| Crystal | System | Theory | Remark | Atoms-in-molecules (AIM) charge on F with the core vacancy present and its charge counted [e] | Extra electrons in the adsorbate's Bader volumes with the core hole relative to the ground state (overestimate of charge transfer) |
|---|---|---|---|---|---|
| hydroxylated α-Al₂O₃(0001) slab carrying 15.3 bridging OH groups per square nanometer of surface | F atom (bonded to W; accepting an H bond from O; one of 4 alike) of intact adsorbed WOF4, coverage 0.73 per nm² | r2SCAN on r2SCAN+rVV10 geometries | less sure, as electrons probably drifted into a level that the hole pulls down | 0.04 | 0.13 |